Simulation summary

Compound & Symmetry & System & Theory & Remark & Formation enthalpy [eV/atom] \\
\hline
Sn$_{2}$Ge$_{3}$Te$_{5}$ & Immm, No. 71 & - & HSE06 & doubtful: it includes the strain energy of another functional's geometry & -0.11 \\
AuCuTe & Cmcm, No. 63 & - & PBEsol & - & 0.08 \\
InPd$_{4}$NiSn$_{2}$ & Amm2, No. 38 & - & PBEsol & - & -0.43 \\
Al$_{2}$SbAsS$_{6}$Se$_{2}$ & P1, No. 1 & - & PET-MAD-S 1.6 (machine-learned potential) & - & -0.53 \\
Ag$_{2}$InGaS$_{4}$ & I-42m, No. 121 & - & SCAN & doubtful: it includes the strain energy of another functional's geometry & -0.58 \\
ZrAuIn & P-43m, No. 215 & - & optB86b-vdW & doubtful: it includes the strain energy of another functional's geometry & -0.22 \\
antimony selenobromide (SbSeBr) & P3m1, No. 156 & P3m1 chemical order, 38% hetero-pairs & rSCAN & doubtful: it includes the strain energy of another functional's geometry & -0.51 \\
Tl2CuNiCl6 & P-3m1 & - & PET-OMat-S (machine-learned potential) & - & -0.90 \\
LaMnCoP$_{2}$ & F222, No. 22 & - & SOGGA & doubtful: it includes the strain energy of another functional's geometry & -1.09 \\
BaFeSbO$_{6}$ & P312, No. 149 & moments aligned ferromagnetically & WC & doubtful: it includes the strain energy of another functional's geometry & -1.74 \\
La4Pd3Rh & P-1 & P1 order with 25% unlike pairs & PET-MAD-S 1.6 (machine-learned potential) & - & -0.85 \\
SrLi$_{2}$InGe & I4mm, No. 107 & - & BEEF-vdW & - & -0.35 \\
Cs6GaBAs4 & C2 & - & PET-MAD-S 1.6+D3(BJ) (machine-learned potential) & - & -0.56 \\
Ta$_{6}$V$_{6}$PdPt$_{3}$ & R3, No. 146 & - & r2SCAN & - & -0.37 \\
ScNbZr$_{6}$ & P-6m2, No. 187 & - & PBEsol & - & 0.06 \\
Al2Si2S5O & Cm & - & SevenNet-l3i5 (machine-learned potential) & - & -1.02 \\